crystal & symmetry & theory & bulk density of states at the Fermi level [states/(eV atom)] \\
\hline
NiAl & Pm-3m & r2SCAN meta-GGA & 0.391 \\